NdCu9Sn4 intermetallic (space group I4/mcm, no. 140) by r2SCAN -> density of states at the Fermi level with spin-orbit coupling 0.22 per eV per atom